DFT results

Q: What does PBEsol give for the lanthanum lutetium zirconium oxide LaLu3Zr4O14 [R-3m] (remark: doubtful: the cell and its end members may not have kept one structure)?
A: The excess enthalpy over a mechanical mixture of Fd-3m La2Zr2O7 and Fd-3m Lu2Zr2O7 is 5.354 meV/atom.

Q: What does PBEsol give for the lanthanum lutetium zirconium oxide La3LuZr4O14 [R-3m] (remark: doubtful: the cell and its end members may not have kept one structure)?
A: The excess enthalpy over a mechanical mixture of Fd-3m La2Zr2O7 and Fd-3m Lu2Zr2O7 is 3.263 meV/atom.